First-principles data

| compound | symmetry | theory | result |
|---|---|---|---|
| ordered Ga0.5Al0.5PO4 | No. 5 | DFT-r2SCAN | magnetization M 0.00 Bohr magnetons per atom |
| Ag3PSe4 | No. 31 | G0W0@r2SCAN, before the exciton | calculated G0W0 band gap without excitonic effects 1.45 eV |